MgCd2Zn3O6 in Pmmm | MACE-MPA-0 (machine-learned potential) (remark: doubtful: the cell and its end members may not have kept one structure) | ΔE_mix vs. Pmmm MgZnO₂ and Pmmm CdZnO₂: 51.93 meV atom⁻¹